CsPrCr2O8 (P-3m1, no. 164) | r²SCAN | density of states effective mass for electrons 3.0 mₑ | CB effective density of states at 300 K 1.3e+20 cm^-3 | energy separation to the next conduction band 0.00 eV | hole effective mass m_h* 5.1 mₑ | m_h* (DOS) 7.3 mₑ | N_v at 300 K 5e+20 cm^-3